Computed values

r2SCAN gives SrNa6F8 (R-3) (at the lattice parameters of SrAg6F8) an ε_s of 7.6.